Simulation summary

ZrAu6Al (P4/mmm)
functional: HSE06
theoretical band-gap energy: 0.00 eV